HgBiAs (space group P3m1), interstitial B | r²SCAN+rVV10 | binding energy of a single interstitial B atom: -1.56 eV | relaxation volume Ω_rel of an interstitial boron atom: 13.1 Å³ | difference in total cell magnetic moment (with minus without one interstitial B atom): 0.00 μB
GeSi₇ (space group P-43m, No. 215), interstitial B (Bᵢ) | DFT (r2SCAN) | binding energy of a single interstitial B atom: -3.96 eV
Pr₃Th₅As₈ (space group R-3m, No. 166), interstitial B (Bᵢ) | r²SCAN+rVV10 (remark: sensitive to the k-mesh) | binding energy of a single interstitial B atom: -2.31 eV